Computed values

crystal; symmetry; case; theory; ionization potential (IP) [eV]
Al4SnSb2Te; #121; (102)-oriented surface; r²SCAN+rVV10; 5.03
wurtzite-derived Zn2PN3; -; (100)-oriented surface; r²SCAN+rVV10; 5.36
ZrSi2O6; #15; (111)-oriented surface; r²SCAN; 6.82
Na3Zn2SbO6; C2/m; (131) surface; r²SCAN; 5.01
GaCrO3; #15; (100)-oriented surface; r²SCAN+U; 6.25
LiSrAs; #62; (210)-oriented surface; r²SCAN+rVV10; 3.89
Li2BeSiS4; #7; (010)-oriented surface; r²SCAN; 6.44
scheelite-type YVO4; -; (001)-oriented surface; r²SCAN; 7.56
alpha-CF4; C2/c; (10-1) surface; r²SCAN+rVV10; 10.81
P2Te3O11; #14; (100)-oriented surface; r²SCAN; 8.33
TlScO2; #59; (001)-oriented surface; r²SCAN+rVV10; 4.48
NaAsTeO6; #163; (0001)-oriented surface; r²SCAN; 6.59
AgBSe2; I-42d; (110) surface; r²SCAN+rVV10; 5.60
Mg2VN3; #36; (100)-oriented surface; r²SCAN; 4.36
IrSbS; #29; (010)-oriented surface; r²SCAN+rVV10; 5.56
CaZn4Se5; #156; (11-20)-oriented surface; r²SCAN; 5.12
Na2Ti2As2O; #139; (001)-oriented surface; r²SCAN; 2.51
LaSc3Te6; #11; (30-1)-oriented surface; r²SCAN; 5.42
SrCdCl4; #88; (001)-oriented surface; r²SCAN; 8.01
ordered SrTe0.25Se0.75; #160; (11-20)-oriented surface; r²SCAN+rVV10; 4.81
orthorhombic PdSe2; Pbca; (001) surface; r²SCAN+rVV10; 4.96
LuCuO3; Pnma; (100) surface; r²SCAN+U+rVV10; 6.37
Mn2Te3O8; C2/c; (110) surface; r²SCAN+U; 5.40
Ba3SeO6; R-3; (11-20) surface; r²SCAN; 5.27